Calculated properties

When As substituting for Ge in Mg2YCu2Ge2 (R-3m) (1 in 14) is calculated with HISS, the D(E) averaged from about 0.4 eV below to about 0.4 eV above EF is 0.167 states/eV per atom.